Computed values

Calculations on orthorhombic Sn$_{3}$PbSi$_{2}$ (space group Imm2) with DFT (r2SCAN) yield a density of 5.591 g/cm³, a mean distance to the nearest neighbour of 2.676 Å, a lattice constant a of 4.397 Å, a lattice constant b of 4.428 Å, a lattice constant c of 18.90 Å and a mean distance from the Pb site to its 4 nearest neighbours of 2.773 Å.

Calculations on Cs2Al2Sb2S (space group C2/m) with DFT (r2SCAN) yield a density of 4.121 g/cm³, a mean distance to the nearest neighbour of 2.757 Å, a lattice constant a of 13.85 Å, a lattice constant b of 4.381 Å, a lattice constant c of 9.128 Å and a β of the conventional cell of 120.0 °.